Simulation summary

| compound | case | theory | remark | workfunction [eV] |
|---|---|---|---|---|
| tantalum disulfide | isolated sheet, two layers, turned 180°, S over Ta | GGA-PBE | - | 5.9 |
| HfSTe | sheet, two layers, turned 180°, Te over Te | PBE+D3(BJ) | - | 4.8 |
| HgGeSe₂ | isolated sheet, two layers, turned 180°, Se over Hg | r2SCAN meta-GGA | doubtful | 5.8 |
| niobium disulfide | isolated sheet, two layers, parallel, S over a hollow | r2SCAN meta-GGA | - | 6.2 |
| iron(II) iodide | isolated sheet | DFT-LDA | - | 5.1 |
| PtTe | isolated sheet, two layers, turned 180°, Te over Te | WC | - | 4.6 |
| iridium oxide | isolated sheet, two layers, parallel, O over a deeper O | GGA-PBEsol | - | 6.4 |
| GaCBr | isolated sheet, two layers, turned 180°, Br over Ga | PBE+D3(BJ)+SOC | - | 5.5 |